Computed values

[hybrid DFT (HSE06)] MgBeSi₂AsP₃ (P1): calculated E_g = 1.84 eV
[TM] Nb₃WSe₈, freestanding sheet: N(E) within ~0.4 eV of E_F = 0.533 states/eV per atom
[DFT-PBEsol] Fe₂TlSe₂ (I4/mmm): N(E) within ~0.2 eV of E_F = 0.560 states/eV per atom, spin polarization around the Fermi energy = 16.36 %, max. atomic spin moment m_s = 2.586 μ_B
[hybrid DFT (HSE06)] Ti₃Pt (Pm-3n), substitutional cadmium on the titanium site, 8.33% Cd: N(E) within ~0.4 eV of E_F = 0.726 states/eV per atom
[PET-MAD-S 1.6 (machine-learned potential)] BaIr₂B₂ (I4/mmm): formation energy per atom = -0.63 eV/atom
[r²SCAN+D3(BJ)-ATM] Cu₂SiS₃ (010) surface (Fdd2), 16.5 Å film: ionization energy = 5.30 eV
[DFT (r2SCAN)] TaTi₇N₄ (Immm), close pair (remark: doubtful): pair interaction energy (negative = attractive) = 0.125 eV
[PET-MAD-S 1.6 (machine-learned potential)] ZrTa₅Nb₄ (P4/mmm): formation energy per atom = 0.02 eV/atom
[hybrid DFT (HSE06)] Sr5Nb4O15 (P-3m1): formation energy per atom = -3.07 eV/atom
[hybrid DFT (HSE06)] SnGe₄O₉ (C2), neutral native germanium interstitial, 28-atom cell: calculated largest E_g near the Fermi energy = 1.516 eV, calculated HOMO-LUMO energy gap ΔE_HL = 1.427 eV
[HSE06+SOC] Hf₂ZrSiC₄ (P3m1): calculated largest E_g near the Fermi energy = 1.764 eV, calculated HOMO-LUMO energy gap ΔE_HL = 1.764 eV
[DFT (r2SCAN)] Lu2Sn2O7 (Fd-3m), Ca substituting for Lu, 1 in 8: a-axis length = 10.32 angstrom, mean dopant–neighbour distance over the 8 closest atoms = 2.493 angstrom, ΔV/V (per-atom volumes) = 0.671 %
[DFT (LDA)] In₂AlAs₂Sb (010) surface (Cm), 4.3 Å film: conduction band minimum below the vacuum level = 3.80 eV
[hybrid DFT (HSE06)] Sc₅Pd₄Si₆ (C2/m), neutral silicon vacancy (next to 2 Pd, 6 Sc and 1 Si), 30-atom cell: N(E) within ~0.4 eV of E_F = 0.343 states/eV per atom
[DFT-PBEsol] Ba₂CuO₃ (100) surface (Immm), 5.6 Å film: work function φ = 2.91 eV
[DFT (r2SCAN)] AgTaSe₃ (Cmcm): N(E) within ~0.4 eV of E_F = 0.078 states/eV per atom
[DFT (r2SCAN)] Zn₃Al (I4/mmm), substitutional germanium on the aluminum site, 1 in 8: substitution energy E_sub = 0.52 eV
[HISS] LaScGe₂O₇ (C2): calculated largest E_g near the Fermi energy = 6.797 eV, calculated HOMO-LUMO energy gap ΔE_HL = 6.797 eV
[DFT-PBEsol] L12 AuCu₃, substitutional silver on the gold site, 1 in 8: substitution energy E_sub = 0.48 eV
[DFT-PBEsol] KHBr₂ (P6₃/mmc): K_0 = 10 GPa
[AM05] ZrZn₃ (Pm-3m), neutral antisite zinc on the zirconium sublattice, 32-atom cell, Zr-rich (remark: doubtful: it includes the strain energy of another functional's geometry): formation energy E_f = 2.25 eV
[DFT (LDA)] ScOI (scandium oxyiodide), substitutional sulfur on the oxygen site (site 2 of 2) in a sheet, 1 in 8 (remark: doubtful): ionization energy = 6.10 eV
[hybrid DFT (HSE06)] NaCaCoH₆ (F-43m), neutral sodium vacancy, 36-atom cell: calculated largest E_g near the Fermi energy = 2.682 eV, calculated HOMO-LUMO energy gap ΔE_HL = 0.000 eV, net spin magnetic moment per cell = 1 μ_B, max. atomic spin moment m_s = 0.307 μ_B
[DFT (r2SCAN)] CsCl-type CaHg (110) surface (Pm-3m), 7.9 Å film: N(E) within ~0.2 eV of E_F = 0.668 states/eV per atom